Calculated properties

BeZnSeTe (P3m1), at 0.5 GPa
functional: mTASK
calculated Eg^dir: 2.786 eV

ordered Rb0.5K2.5P (P3m1, trigonal)
functional: PET-OMat-S+D3(BJ) (machine-learned potential)
formation energy: -0.26 eV atom⁻¹

AgCsO2 (C2/c, monoclinic)
functional: PBEsol
formation energy: -0.73 eV atom⁻¹

TaMn4Pt (F-43m)
functional: PET-OMat-S (machine-learned potential)
formation energy: -0.23 eV atom⁻¹